Simulation summary

compound & system & theory & remark & result \\
\hline
Ge(001)-(2×1):H surface & band of the twist of GeH2 bonded to two Ge (mixed with the wag of GeH2 bonded to two Ge; 2 modes per cell) at the reacting site before the step H* + H* → H2(g) (with both atoms from the first of two neighbouring top atoms that aren't dimerised (GeH-H and GeH-H); each site atom also has an outer H), 2.6 nm² cell & r2SCAN+rVV10 & - & contribution of the assigned motion to the band 75 % \\
bare Cu(111) surface & B atom (bonded to 3 Cl, and to 3 Cu of the surface) of intact adsorbed BCl3, coverage 1.14 per nm² & r2SCAN+rVV10 & - & bond distance R(B–Cl) 1.87 Å; shortest B–Cu bond length to the surface 2.31 Å; max. B-Cu bond length (adsorbate-substrate) 2.32 Å; height above the topmost non-hydrogen atom of the adsorbate-free surface 1.9 Å \\
baddeleyite-type hafnium(IV) oxide & C-C pair (CO–CO), charge +1, spin 1/2, on the O site with 3 Hf at a mean 2.08 Å and the O site with 3 Hf at a mean 2.08 Å, about C1 symmetry, nucleus: Hf with 5 O at 2.08 to 2.18 Å and 2 C at 2.22 to 2.29 Å, 2.29 Å from the atom with the most spin & PBEsol on HSE06 geometries & - & net spin within the atom's Voronoi cell 0.154 electrons \\
amorphous indium gallium zinc oxide with an atomic ratio of In:Ga:Zn = 1:3:2 & In atom (bonded to 5 O; 3.54 Å from the defect) at an O vacancy holding one H (charge -1; as H on metal; the missing O was bonded to 1 In and 2 Ga; nearest metals Ga at 1.5 Å, Ga at 1.7 Å, In at 2.7 Å, Zn at 3.1 Å and In at 3.5 Å) & HSE06 on r2SCAN geometries & such values missed their lab check, which had only other elements; a learned potential made the glass; metals trap two of the electrons, and in HSE06 such forms are almost never as stable as charge +1 & nuclear quadrupole interaction constant C_Q(¹¹⁵In) -224 MHz \\